Calculated properties

Formula & System & Theory & Remark & Mixing energy relative to isostructural BiSbSe2Te and BiSbS2Te sheets [meV atom⁻¹] \\
\hline
Bi4Sb4Se7STe4 & free-standing 2D crystal & DFT (PBE) & doubtful: it includes the strain energy of another functional's geometry & 0.846 \\